| compound | space group | method | result |
|---|---|---|---|
| U2Co2Al | P4/mbm | r2SCAN | real part of the dielectric constant at a wavelength of 633 nm -0.84; Im(ε) at 633 nm 33 |
| Ta8Co | I4/mmm | r2SCAN | logarithmic derivative of the magnetic moment with respect to volume 2.40; modulus of hydrostatic compression 199 GPa |